Calculated properties

compound & symmetry & theory & remark & net magnetic moment [μB per atom] \\
\hline
PbNiLu & P-62m, No. 189 & GGA-PBEsol & - & 0.00 \\
Hg3Cs2Te4 & P42/mcm, No. 132 & r²SCAN+rVV10 & - & 0.00 \\
MoVTiB6 & P-6m2, No. 187 & r²SCAN & - & 0.00 \\
OsLaPH & P4/nmm, No. 129 & r²SCAN & - & 0.00 \\
PdF2 & I41/amd, No. 141 & r²SCAN & - & 0.00 \\
H2Cl2O5 & Cmc21, No. 36 & r²SCAN+D4 & - & 0.00 \\
V3S4 & P63/m, No. 176 & r²SCAN & - & 0.00 \\
LuNd2O4Br & P4/nbm, No. 125 & GGA-PBE & 4f moments left out & 0.00 \\